Calculated properties

Al8P7As in R3m / PBE / hole effective mass m_h* harmonically averaged over directions 0.406 mₑ
defect chalcopyrite HgGa₂Se₄, +0.75% uniaxial strain along [001] / PBEsol / hole effective mass m_h* harmonically averaged over directions 0.210 mₑ / E_strained − E_unstrained 0.110 meV per atom / stress along the uniaxial loading direction (positive for tension) 0.228 GPa
ScGaAlN3 in P3m1 / PBE / hole effective mass m_h* harmonically averaged over directions 0.759 mₑ
tetragonal ordered Cd₀.₅Zn₀.₅Te in P4̄m2, -1.6% uniaxial strain along [001] / PBEsol / hole effective mass m_h* harmonically averaged over directions 0.168 mₑ / E_strained − E_unstrained 0.808 meV per atom / stress along the uniaxial loading direction (positive for tension) -0.506 GPa
orthorhombic MgSiN₂, +2.25% shear strain between [010] and [001] / LDA / hole effective mass m_h* harmonically averaged over directions 1.374 mₑ / E_strained − E_unstrained 2.066 meV per atom / tangential stress 2.818 GPa
monoclinic InGaAl₂P₄ in Cm / PBEsol / hole effective mass m_h* harmonically averaged over directions 0.280 mₑ
tetragonal Mg₂HgSeTe₂ in I4̄m2 / TASK / hole effective mass m_h* harmonically averaged over directions 0.421 mₑ
trigonal GaBP₂ in P3m1 / LDA (remark: doubtful: the gap is so narrow that the bands may be inverted) / hole effective mass m_h* harmonically averaged over directions 0.317 mₑ
rhombohedral Al₂Ga₂PAs₃ in R3m / PBEsol / hole effective mass m_h* harmonically averaged over directions 0.162 mₑ
cubic MgZnAl₄O₈ in F4̄3m / PBE (remark: doubtful) / hole effective mass m_h* harmonically averaged over directions 1.087 mₑ
Zr3Ge3N8 in R3 / PBEsol (remark: doubtful) / hole effective mass m_h* harmonically averaged over directions 2.455 mₑ
Ruddlesden–Popper KLaTiO₄, +0.8% biaxial strain in the (001) plane / r2SCAN (remark: doubtful) / hole effective mass m_h* harmonically averaged over directions 5.663 mₑ
GaAl2P3 in I-4m2, -1% biaxial strain in the (100) plane / LDA / hole effective mass m_h* harmonically averaged over directions 0.316 mₑ / E_strained − E_unstrained 2.352 meV per atom / average in-plane stress (tensile positive) -1.864 GPa
chalcopyrite AgInS₂, -3% biaxial strain in the (110) plane / r2SCAN / hole effective mass m_h* harmonically averaged over directions 0.403 mₑ / E_strained − E_unstrained 10.94 meV per atom / average in-plane stress (tensile positive) -2.337 GPa
tetragonal Ba₂ZrPbO₆ in P4/mmm, +2.4% biaxial strain in the (001) plane / PBEsol (remark: doubtful) / hole effective mass m_h* harmonically averaged over directions 1.431 mₑ
SiSSe in P3m1 / r2SCAN+rVV10 / hole effective mass m_h* harmonically averaged over directions 0.584 mₑ
rhombohedral Pb₂SnTiO₆ in R3m / vdW-DF-C09 / hole effective mass m_h* harmonically averaged over directions 0.757 mₑ
trigonal Sc₂InN₃ in P3̄m1, on the lattice of Sc2GaN3 / PBE / hole effective mass m_h* harmonically averaged over directions 0.384 mₑ
HfTi3O8 in Immm, +0.75% biaxial strain in the (001) plane / PBEsol / hole effective mass m_h* harmonically averaged over directions 2.320 mₑ / E_strained − E_unstrained 2.117 meV per atom / average in-plane stress (tensile positive) 4.498 GPa
orthorhombic ordered Sn₀.₅Ge₀.₅Se in Cmc2₁ / rev-vdW-DF2 (remark: doubtful: the gap is so narrow that the bands may be inverted) / hole effective mass m_h* harmonically averaged over directions 0.295 mₑ
LuScTa2O8 in C2, -2% biaxial strain in the (001) plane / PBE / hole effective mass m_h* harmonically averaged over directions 1.975 mₑ / E_strained − E_unstrained 7.145 meV per atom / average in-plane stress (tensile positive) -5.034 GPa
rhombohedral Tl₂CdSe₂O₆ in R3̄m / r2SCAN / hole effective mass m_h* harmonically averaged over directions 1.317 mₑ
Mg3Zn5SSe7 in Pm / TPSS / hole effective mass m_h* harmonically averaged over directions 0.374 mₑ
BaSrTi2O6 in P4/mmm, -1.5% uniaxial strain along [001] / PBE (remark: doubtful) / hole effective mass m_h* harmonically averaged over directions 1.176 mₑ